First-principles data

crystal; space group; case; theory; remark; result
Mg4STe3; P-4m2, No. 115; -0.75% biaxial strain in the (001) plane; optB88-vdW; -; "elastic strain energy 0.454 meV per atom; mean in-plane stress σ_∥ (positive = tensile) -0.296 GPa"
α-Ti; P63/mmc; -1% biaxial strain in the (0001) plane; GFN1-xTB (tight binding); -; "elastic strain energy 3.060 meV per atom; mean in-plane stress σ_∥ (positive = tensile) -2.771 GPa"
CuPt-ordered InAlP2; R3m; +2.25% uniaxial strain along [11-20], other dimensions held; GFN1-xTB (tight binding); -; "elastic strain energy 4.032 meV per atom; σ (uniaxial, tension positive) 2.378 GPa"
Hf2CSi; R-3m; +2% biaxial strain in the (0001) plane; PBE; doubtful; elastic strain energy 9.247 meV per atom